Calculated properties

We ran r²SCAN on ordered GaP<sub>0.2</sub>As<sub>0.4</sub>Sb<sub>0.4</sub> in R3m, rhombohedral and found that its a is 4.115 Å, its unit cell dimension c is 50.38 Å, its density is 5.211 g cm⁻³ and its ⟨d<sub>NN</sub>⟩ is 2.477 Å. In experiments on TiCo (cubic, Pm-3m) at ambient pressure, a = 2.994 Å. When TiCo in Pm-3m (at 4 GPa) is calculated with PBEsol, the a is 2.916 Å, the density is 7.156 g cm⁻³, the ⟨d<sub>NN</sub>⟩ is 2.525 Å, the minimum first-shell coordination distance d<sub>min</sub> of Ti is 2.525 Å, the distance from Ti to its farthest first-shell neighbor is 2.525 Å and the relative volume variation is -2.034 %.